{"compound": "Pt2Te", "space_group": "P63/mmc, no. 194", "method": "r2SCAN", "G [GPa]": 48, "Young's modulus [GPa]": 132}
{"compound": "Ti2Fe3Si", "space_group": "P63/mmc, no. 194", "method": "r2SCAN", "G [GPa]": 113, "Young's modulus [GPa]": 274}